At the PET-OMAD-S (machine-learned potential) level, the (010) surface of AlIn3P2As2 (Cm) (4.1 Å film) shows a specific surface energy of 0.56 J m⁻².

At the PBEsol level, the (10-10) surface of Pb3STe2 (P-3m1) (15.6 Å film) (remark: doubtful: it includes the strain energy of another functional's geometry) shows a specific surface energy of 0.41 J m⁻².

At the r2SCAN level, the (100) surface of Na3K2Cl5 (I4/mmm) (4.2 Å film) shows a specific surface energy of 0.26 J m⁻².

According to r2SCAN, the (11-20) surface of Mo3TiC2N2 (P-3m1) (5.7 Å film) has a specific surface energy of 3.00 J m⁻².

According to LDA, the (100) surface of SnGeO4 (Cmmm) (6.5 Å film) (remark: doubtful: it includes the strain energy of another functional's geometry) has a specific surface energy of 1.24 J m⁻².

According to PET-OMat-S (machine-learned potential), the (010) surface of Nb2HfCN2 (Imm2) (6.6 Å film) has a specific surface energy of 1.21 J m⁻².

At the PBE level, the (010) surface of AlTa (Cmmm) (14.8 Å film) shows a specific surface energy of 2.00 J m⁻².

At the PBE+D3(BJ) level, the (001) surface of ZnLi (Fd-3m) (8.9 Å film) (remark: doubtful: it includes the strain energy of another functional's geometry) shows a specific surface energy of 1.29 J m⁻².

At the PET-OMat-S (machine-learned potential) level, the (111) surface of Co3Fe (Pm-3m) (8.0 Å film) shows a specific surface energy of 2.15 J m⁻².

According to MACE-MPA-0 (machine-learned potential), the (100) surface of HfCo2Si2 (I4/mmm) (5.5 Å film) has a specific surface energy of 2.42 J m⁻².

Experiment gives In (I4/mmm) a mean surface energy of 0.674 J/m² (high temperature, near melting point). At the rev-vdW-DF2 level, the (100) surface of indium (I4/mmm) (10.1 Å film) shows a specific surface energy of 0.52 J m⁻².

At the PBE+D3 level, the (10-10) surface of wurtzite GaN (P63mc) (5.6 Å film) (remark: doubtful: it includes the strain energy of another functional's geometry) shows a specific surface energy of 1.79 J m⁻².

According to PBE, the (100) surface of zirconium cobalt hydride (Cmcm) (5.3 Å film) has a specific surface energy of 1.83 J m⁻².

According to PBEsol, the (100) surface of RuNbO4 (Cmmm) (13.0 Å film) has a specific surface energy of 1.11 J m⁻².

According to CHGNet 0.3.0 (machine-learned potential), the (110) surface of ZnMgO2 (P4/mmm) (8.5 Å film) has a specific surface energy of 0.57 J m⁻².

At the optB88-vdW level, the (001) surface of platinum diarsenide (C2/m) (16.6 Å film) (remark: doubtful: it includes the strain energy of another functional's geometry) shows a specific surface energy of 0.83 J m⁻².

At the AM05 level, the (100) surface of Cu5Ni2 (C2/m) (4.0 Å film) (remark: doubtful: it includes the strain energy of another functional's geometry) shows a specific surface energy of 2.56 J m⁻².

At the r2SCAN level, the (11-20) surface of InBNSb (P3m1) (5.4 Å film) (remark: doubtful: it includes the strain energy of another functional's geometry) shows a specific surface energy of 0.41 J m⁻².

According to PBE, the (010) surface of W2Nb (Fmmm) (11.4 Å film) has a specific surface energy of 2.92 J m⁻².

According to PBEsol, the (11-20) surface of Zn3BeS3Se (R3m) (3.8 Å film) has a specific surface energy of 0.35 J m⁻².

According to PBEsol, the (010) surface of AgMo (P2_1/m) (8.2 Å film) has a specific surface energy of 2.02 J m⁻².

At the PET-OMat-S (machine-learned potential) level, the (11-20) surface of PdNiAl3 (P3m1) (4.1 Å film) shows a specific surface energy of 1.39 J m⁻².

According to PET-OMAD-S (machine-learned potential), the (100) surface of InSc2YN4 (I4/mmm) (11.6 Å film) has a specific surface energy of 1.02 J m⁻².

At the PET-OMat-S (machine-learned potential) level, the (110) surface of CsCl-type SiCo (17.7 Å film) shows a specific surface energy of 0.82 J m⁻².

According to optB86b-vdW, the (001) surface of testibiopalladite (PdSbTe) (10.0 Å film) (remark: doubtful: it includes the strain energy of another functional's geometry) has a specific surface energy of 0.65 J m⁻².

At the PBEsol level, the (001) surface of TaZr2C2N (I4/mmm) (20.5 Å film) shows a specific surface energy of 1.84 J m⁻².

Experiment gives ZrO2 (tetragonal, P42/nmc) a mean surface energy of 0.9 J/m² (nanostructure, surface enthalpy, nanocrystalline samples, area from XRD crystallite size, oxide melt solution calorimetry). According to r2SCAN, the (100) surface of tetragonal zirconia (9.0 Å film) has a specific surface energy of 1.62 J m⁻².

According to PBE, the (101) surface of Fe2CsAs2 (I4/mmm) (7.2 Å film) (remark: doubtful: it includes the strain energy of another functional's geometry) has a specific surface energy of 0.68 J m⁻².

According to r2SCAN, the (11-20) surface of rhombohedral germanium telluride (8.4 Å film) has a specific surface energy of 0.26 J m⁻².

According to r2SCAN, the (110) surface of γ-CuTi-type AgZr (9.7 Å film) has a specific surface energy of 1.60 J m⁻².

According to SCAN, the (110) surface of zinc-blende gallium antimonide (8.8 Å film) (remark: doubtful: it includes the strain energy of another functional's geometry) has a specific surface energy of 0.58 J m⁻².

According to PBE, the (110) surface of Ru2NbTi (P4/mmm) (4.4 Å film) has a specific surface energy of 2.14 J m⁻².